Computed values

Q: What does r2SCAN+rVV10 give for CuAu (101)/HfO2 (001) (tetragonal zirconia structure) (remark: this method failed a lab check: a work of adhesion's change between two substrates)?
A: The separation work is 0.83 J m⁻², the work of adhesion (lesser of the work of separation and twice the metal surface energy) is 0.83 J m⁻² and the contact angle is 114 °.

Q: What does r2SCAN+rVV10 give for I-42d CaGeN2(101) on Cmcm TlI(010)?
A: The ideal work of separation (W_sep) is 0.86 J m⁻², the d_min (film–substrate) is 2.42 Å and the dipole potential step across the interface is -1.85 eV.